Calculated properties

[DFT (PBEsol)] Al₄N₂PAs [Pm]: N(E) within ~0.4 eV of E_F = 0.086 states/eV per atom
[r2SCAN meta-GGA] W₆ReMo [Pmmm], (2,2) superlattice (remark: doubtful: differences from other cells or methods may come from unequal k-meshes, smearings or other settings): N(E) within ~0.4 eV of E_F = 0.613 states/eV per atom
[DFT (PBE)] tungsten mononitride [P6₃/mmc]: N(E) within ~0.4 eV of E_F = 0.425 states/eV per atom
[DFT (PBEsol)] Hf₂PtAl [Pmmm]: N(E) within ~0.4 eV of E_F = 0.828 states/eV per atom
[DFT (PBEsol)] LaThZn₄ [Pmma], (2,2) superlattice: N(E) within ~0.4 eV of E_F = 0.857 states/eV per atom
[DFT (PBE)] Fe₂Co₂PdPtNi₂ [Pmmm], (1,1) superlattice: N(E) within ~0.4 eV of E_F = 0.765 states/eV per atom, DOS spin polarization near E_F = -52.58 %, maximum site-projected spin moment = 2.939 μ_B
[rev-vdW-DF2] TaWS₂Se₂ [Pm]: N(E) within ~0.4 eV of E_F = 0.420 states/eV per atom
[r2SCAN meta-GGA] CsCl-type LiAg [Pm3̄m]: N(E) within ~0.4 eV of E_F = 0.279 states/eV per atom, polycrystalline shear modulus in the Voigt-Reuss-Hill approximation = 13.75 GPa, E_Hill = 37.51 GPa, C11 = 50.31 GPa, C12 = 43.84 GPa, C44 = 31.97 GPa
[revPBE] PdPt [P4/mmm], (3,3) superlattice (remark: doubtful): N(E) within ~0.4 eV of E_F = 1.635 states/eV per atom
[PBE+SOC] TaNbC₂ [P3̄m1]: N(E) within ~0.4 eV of E_F = 0.413 states/eV per atom
[LDA (VWN)] Pt6SbAs [I4mm], 1 + 1 superlattice: N(E) within ~0.4 eV of E_F = 0.487 states/eV per atom
[PW91] Zr4S4SeTe3 [Cm]: N(E) within ~0.4 eV of E_F = 0.198 states/eV per atom
[DFT (PBE)] ZrMoGe2Si2 [Amm2]: N(E) within ~0.4 eV of E_F = 0.418 states/eV per atom
[DFT (PBE)] PtAu [P4/mmm], (3,3) superlattice: N(E) within ~0.4 eV of E_F = 0.852 states/eV per atom, intraband plasma frequency ω_p (isotropic average) = 5.617 eV, intraband plasma energy for polarisation parallel to the basal plane = 6.064 eV, ħω_p,c = 4.595 eV, mean ρ_0 × λ over crystal directions = 8.194 10⁻¹⁶ Ω m², ρλ figure of merit for basal-plane transport = 7.064 10⁻¹⁶ Ω m²
[DFT-LDA] PtPdTe2SeS [Pm], 1 + 1 superlattice: N(E) within ~0.4 eV of E_F = 0.371 states/eV per atom
[DFT (PBE)] AgPd [P3m1], (4,4) superlattice (remark: doubtful): N(E) within ~0.4 eV of E_F = 0.885 states/eV per atom
[r²SCAN+D3(BJ)] TiWSe₄ [P6̄m2]: N(E) within ~0.4 eV of E_F = 0.279 states/eV per atom
[DFT (PBE)] Ti4CoNiCu2 [P21/m], 2 + 2 superlattice: N(E) within ~0.4 eV of E_F = 0.935 states/eV per atom, DOS spin polarization near E_F = -15.40 %, maximum site-projected spin moment = 1.060 μ_B
[DFT (PBE)] half-Heusler LuPtBi [F-43m]: N(E) within ~0.4 eV of E_F = 0.105 states/eV per atom
[PBE+D3(BJ)] NbWSe₂Te₂ [P3m1] (remark: doubtful): N(E) within ~0.4 eV of E_F = 0.453 states/eV per atom
[r²SCAN+D4] InBSb₂ [P4̄m2]: N(E) within ~0.4 eV of E_F = 0.138 states/eV per atom
[vdW-DF-cx] TaTiNb₂C₂ [P3m1], (2,2) superlattice: N(E) within ~0.4 eV of E_F = 0.594 states/eV per atom
[rSCAN] TiPdCdZn [Pmm2] (remark: doubtful: the average over energy may be far from the value at the Fermi level itself, and can even change the other way): N(E) within ~0.4 eV of E_F = 0.663 states/eV per atom
[LAK] Si6GeCSn4 [Pm], 1 + 1 superlattice: N(E) within ~0.4 eV of E_F = 0.157 states/eV per atom